{"formula": "amorphous MoO3 with 4.1 OH per nm² (a model of molybdenum's native oxide)", "case": "reaction O-[C4H12NSi]* + HfCl4 → O-HfCl3* + [C4H12NSi]Cl at a full inhibitor layer of bis(dimethylamino)dimethylsilane (bound by SiMe2(NMe2)2 + H* → SiC4H12N* + C2H7N; 2.0 per nm²), less one molecule per cell,, 1.46 nm² cell", "xc": "optB88-vdW//r2SCAN+rVV10", "remark": "not checked against measurements; a surface atom is drawn up, over an unknown barrier; one patch of a glass that a learned potential made; the reference layer relaxed to a lower form", "reaction energy (from the separated reactants to the adsorbed products) [eV]": -0.89, "reaction energy (from the separated reactants to the separated products) [eV]": -0.15}
{"formula": "HfO₂(1̄11) (monoclinic, chlorinated, terminal Cl 2.3/nm², bridging Cl 6.9/nm²)", "case": "reaction Cl* + aniline → NHPh* + HCl, 1.31 nm² cell", "xc": "ωB97M-V//r2SCAN+rVV10", "remark": "not checked against measurements; includes the strain of a crowded layer", "reaction energy (from the separated reactants to the adsorbed products) [eV]": 0.55, "reaction energy (from the separated reactants to the separated products) [eV]": 0.79, "desorption energy of the gaseous product [eV]": 0.24}
{"formula": "H-terminated Si₀.₅Ge₀.₅(100)-(2×1) (one H per dimer atom)", "case": "reaction Ge-H* + Ru(EtCp)2 → Ge-Ru(EtCp)* + EtCpH (Ru(EtCp)2 = bis(ethylcyclopentadienyl)ruthenium), 1.22 nm² cell", "xc": "HSE06-D3(BJ)//r2SCAN+rVV10", "remark": "not checked against measurements; one random arrangement of the alloy", "reaction energy (from the separated reactants to the adsorbed products) [eV]": 0.26, "reaction energy (from the separated reactants to the separated products) [eV]": 1.69, "reaction energy (from the separated reactants to the separated products, with the surface annealed) [eV]": 1.59, "desorption energy of the gaseous product [eV]": 1.44}
{"formula": "non-crystalline Al₂O₃ with an areal fluorine density of 7.2 atoms nm⁻²", "case": "reaction F* + HfCl4 → Cl* + HfFCl3 at a full inhibitor layer of (dimethylamino)trimethylsilane (bound by SiMe3(NMe2) → SiMe3(NMe2)*; 0.9 per nm²), 1.11 nm² cell", "xc": "rev-vdW-DF2//r2SCAN+rVV10", "remark": "not checked against measurements; one patch of a glass that a learned potential made; the slab has a lower form", "reaction energy (from the separated reactants to the adsorbed products) [eV]": -1.11, "reaction energy (from the separated reactants to the separated products) [eV]": 0.01}
{"formula": "amorphous WO3 with 4.1 OH per nm² (a model of tungsten's native oxide)", "case": "reaction Mo(PhEt)2 → Mo(PhEt)* + PhEt (Mo(PhEt)2 = bis(ethylbenzene)molybdenum), 1.46 nm² cell", "xc": "optB88-vdW//r2SCAN+rVV10", "remark": "not checked against measurements; one patch of a glass that a learned potential made", "reaction energy (from the separated reactants to the separated products) [eV]": -0.63}
{"formula": "TiN(111) slab with NH groups filling all the positions that would continue the N sublattice", "case": "reaction N-H* + HfCp(NMe2)3 → N-Hf(C5H5)(NMe2)2* + HNMe2 (HfCp(NMe2)3 = (cyclopentadienyl)tris(dimethylamido)hafnium), 0.93 nm² cell", "xc": "optB88-vdW//r2SCAN+rVV10", "remark": "not checked against measurements", "reaction energy (from the separated reactants to the separated products) [eV]": -0.48}
{"formula": "(0001)-oriented hexagonal La₂O₃ with a hydroxyl-terminated surface carrying 10.0 OH sites per nm²", "case": "reaction HfCl4 → HfCl3* + Cl* at a full inhibitor layer of aniline (bound by aniline + OH* → C6H6N* + H2O; 3.3 per nm²), 1.20 nm² cell", "xc": "rev-vdW-DF2//r2SCAN+rVV10", "remark": "not checked against measurements; a surface atom is drawn up, over an unknown barrier; other bonds change too; the slab has a lower form; the surface has many forms, and lower ones may exist", "reaction energy (from the separated reactants to the adsorbed products) [eV]": -1.02}
{"formula": "bare Co(0001) surface", "case": "reaction [C4H10O3P]* + HfCl4 → Cl* + [C4H10O3P]HfCl3* at a full inhibitor layer of butylphosphonic acid (bound by BuPO3H2 → PC4H10O3* + ½ H2; 5.4 per nm²), 1.47 nm² cell", "xc": "optB88-vdW//r2SCAN+rVV10", "remark": "not checked against measurements", "reaction energy (from the separated reactants to the adsorbed products) [eV]": 1.01}
{"formula": "Cu2O(100) with 5.6 bridging OH per nm² (a model of copper's native oxide), carrying the product of O-H* + Ru(EtCp)(NC4H4) → O-Ru(EtCp)* + pyrrole", "case": "reaction Ru(EtCp)* + H2 → RuH* + EtCpH, 1.43 nm² cell", "xc": "HSE06-D3(BJ)//r2SCAN+rVV10", "remark": "not checked against measurements; the precursor's own reaction is doubtful", "reaction energy (from the separated reactants to the adsorbed products) [eV]": 0.49, "reaction energy (from the separated reactants to the separated products) [eV]": 3.08, "desorption energy of the gaseous product [eV]": 2.59}
{"formula": "β-Si3N4(0001) with 6.0 Si-H and 6.0 NH per nm²", "case": "reaction Si-H* + HfCp(NMe2)3 → Si-Hf(C5H5)(NMe2)2* + HNMe2 (HfCp(NMe2)3 = (cyclopentadienyl)tris(dimethylamido)hafnium), 1.50 nm² cell", "xc": "ωB97M-V//r2SCAN+rVV10", "remark": "not checked against measurements; the gaseous product is hardly bound there", "reaction energy (from the separated reactants to the adsorbed products) [eV]": 0.65}
{"formula": "Si(100)-(2×1), with one NH2 and one H on each dimer, and every NH2 on the same side of the row", "case": "reaction N-H* + RuO4 → N-RuO3(OH)*, 1.18 nm² cell", "xc": "optB88-vdW//r2SCAN+rVV10", "remark": "not checked against measurements", "reaction energy (from the separated reactants to the adsorbed products) [eV]": 0.07}
{"formula": "(0001) surface of wurtzite CoO bearing 5.7 bridging OH groups per square nanometre, representing cobalt native oxide", "case": "reaction O-H* + Hf(NO3)4 → O-Hf(NO3)3* + HNO3, 1.40 nm² cell", "xc": "optB88-vdW//r2SCAN+rVV10", "remark": "not checked against measurements; this method nearly closes the oxide's gap", "reaction energy (from the separated reactants to the adsorbed products) [eV]": -1.61, "reaction energy (from the separated reactants to the separated products) [eV]": -1.42, "desorption energy of the gaseous product [eV]": 0.20}
{"formula": "bare W(110) surface", "case": "reaction [C6H6N]* + TaCl5 → Cl* + [C6H6N]TaCl4* at a full inhibitor layer of aniline (bound by aniline → C6H6N* + ½ H2; 2.7 per nm²), 1.48 nm² cell", "xc": "rev-vdW-DF2//r2SCAN+rVV10", "remark": "not checked against measurements", "reaction energy (from the separated reactants to the adsorbed products) [eV]": -1.11}
{"formula": "bare WC(0001), W-terminated", "case": "reaction HfCp(NMe2)3 → Hf(C5H5)(NMe2)2* + NMe2* (HfCp(NMe2)3 = (cyclopentadienyl)tris(dimethylamido)hafnium), 0.88 nm² cell", "xc": "RPBE//r2SCAN+rVV10", "remark": "not checked against measurements", "reaction energy (from the separated reactants to the adsorbed products) [eV]": 1.21}
{"formula": "bare Mo(110) surface", "case": "reaction C8H20NSi* → CH2* + C7H18NSi* at a full inhibitor layer of butyl(dimethylamino)dimethylsilane (bound by SiMe2(nBu)(NMe2) → SiC8H20N* + ½ H2; 2.0 per nm²), 1.54 nm² cell", "xc": "rev-vdW-DF2//r2SCAN+rVV10", "remark": "r2SCAN+rVV10 missed its lab check on layers' densities and losses; the products may lie far above their lowest places", "reaction energy (to the adsorbed products) [eV]": -0.22}
{"formula": "hydroxyl-covered wurtzite ZnO(0001) (bridging OH coverage 5.6 nm⁻²)", "case": "reaction [C6H6N]* + Hf(NMe2)4 → NMe2* + [C6H6N]Hf(NMe2)3 (Hf(NMe2)4 = tetrakis(dimethylamido)hafnium) at a full inhibitor layer of aniline (bound by aniline + OH* → C6H6N* + H2O; 4.9 per nm²), less one molecule per cell,, 1.44 nm² cell", "xc": "optB88-vdW//r2SCAN+rVV10", "remark": "not checked against measurements; a surface atom is drawn up, over an unknown barrier; other bonds change too; the polar slab has an unscreened field", "reaction energy (from the separated reactants to the separated products) [eV]": 2.94}
{"formula": "disordered RuO₂ layer on Ru(0001), with 3.8 OH per nm² (a model of ruthenium's native oxide)", "case": "reaction AlMe2(OiPr) → C5H12AlO* + H* (by C-H scission; AlMe2(OiPr) = isopropoxodimethylaluminium), 1.57 nm² cell", "xc": "rev-vdW-DF2//r2SCAN+rVV10", "remark": "not checked against measurements; a structure isn't fully relaxed; its electronic state is in doubt; one patch of a glass that a learned potential made; other bonds change too; the reference surface relaxed to a lower form", "reaction energy (from the separated reactants to the adsorbed products) [eV]": -2.20}
{"formula": "amorphous SiO₂ film surface with an areal OH density of 4.1/nm²", "case": "reaction O-[C3H9Si]* + Al(iBu)3 → O-Al(iBu)2* + [C3H9Si]iBu (Al(iBu)3 = triisobutylaluminium) at a full inhibitor layer of (dimethylamino)trimethylsilane (bound by SiMe3(NMe2) + H* → SiC3H9* + C2H7N; 2.8 per nm²), 1.45 nm² cell", "xc": "optB88-vdW//r2SCAN+rVV10", "remark": "not checked against measurements; one patch of a glass that a learned potential made; the slab has a lower form", "reaction energy (from the separated reactants to the adsorbed products) [eV]": -0.98, "reaction energy (from the separated reactants to the separated products) [eV]": -0.68}
{"formula": "bare β-Mo2N(001)", "case": "reaction MoCl5 → MoCl4* + Cl*, 1.44 nm² cell", "xc": "optB88-vdW//r2SCAN+rVV10", "remark": "not checked against measurements; its electronic state is in doubt; r2SCAN+rVV10's magnetism here may be an artefact; the slab has a lower form", "reaction energy (from the separated reactants to the adsorbed products, with the surface annealed) [eV]": -6.89}
{"formula": "bare Ru(0001)", "case": "reaction Ru(tmm)(CO)3 → Ru(tmm)(CO)2* + CO* (Ru(tmm)(CO)3 = tricarbonyl(trimethylenemethane)ruthenium) at a full inhibitor layer of butylamine (bound by BuNH2 → C4H10N* + ½ H2; 2.5 per nm²), 1.57 nm² cell", "xc": "rev-vdW-DF2//r2SCAN+rVV10", "remark": "not checked against measurements; the inhibitors move aside, over an unknown barrier", "reaction energy (from the separated reactants to the adsorbed products) [eV]": -2.91}
{"formula": "bare Cu(111)", "case": "reaction C6H9* + H2O → BuCCH + OH* at a full inhibitor layer of 1-hexyne (bound by BuCCH → C6H9* + ½ H2; 6.1 per nm²), 1.48 nm² cell", "xc": "r2SCAN+rVV10", "remark": "this method missed its lab check on layers' densities and losses; other bonds change too", "reaction energy (from the separated reactants to the separated products) [eV]": 1.46, "desorption energy of the gaseous product [eV]": 1.47}
{"formula": "bare cubic TaN(100), distorted", "case": "reaction SiMe2(NMe2)2 → SiMe2(NMe2)* + NMe2* (SiMe2(NMe2)2 = bis(dimethylamino)dimethylsilane), 1.54 nm² cell", "xc": "rev-vdW-DF2//r2SCAN+rVV10", "remark": "not checked against measurements; a structure isn't fully relaxed; its electronic state is in doubt; the ideal slab's distortion is peculiar to this cell", "reaction energy (from the separated reactants to the adsorbed products) [eV]": -1.97}
{"formula": "bare Ge(100), with buckled dimers (p(2×2))", "case": "reaction Si2H6 → SiH2(SiH3)* + H*, 1.28 nm² cell", "xc": "optB88-vdW//r2SCAN+rVV10", "remark": "not checked against measurements", "reaction energy (from the separated reactants to the adsorbed products) [eV]": -1.16}